DFT results

PBE0 run on rutile germanium dioxide, at 5 GPa finished: calculated smallest direct gap = 4.554 eV [expt.: GeO2 (rutile, P42/mnm) at ambient pressure: band gap 4.68 eV]
Tersoff (force field) run on GeSi2 [P-3m1], +1.2% uniaxial strain along [1-100] finished: volume = 21.0 Å³ per atom
DFT (PBE) run on iron(II) iodide, sheet, -1.2% biaxial strain in its plane finished: net magnetic moment = 1.33 μB per atom
rVV10 run on r-boron nitride [R3m] finished: elastic constant C33 = 36.72 GPa, elastic constant C44 = 5.11 GPa, Poisson's ratio (Hill average) = 0.221 [expt.: BN (cubic, F-43m): Poisson's ratio 0.15]
RPBE run on Ga2S2Se [P-3m1], at 2 GPa finished: calculated band gap = 0.00 eV
mBJ run on Na2CoGeO4 [Pmn21], spins ferromagnetic finished: largest spin moment on one atom = 2.773 μB [expt.: Na2CoGeO4 (phase not stated): ordered moment 3 μB (for Co, 1.2 K)]
DFT (r2SCAN) run on Hf2Zr3TaN6 [P3m1], -1.5% biaxial strain in the (0001) plane finished: strain normal to the (0001) plane = 0.836 %
DFT (PBE) run on Bi3AsO7 [P-1], -1% biaxial strain in the (001) plane finished: hole mass (harmonic mean over directions) = 1.999 m_e, energy relative to the unstrained cell = 1.556 meV/atom, mean in-plane stress, positive in tension = -1.426 GPa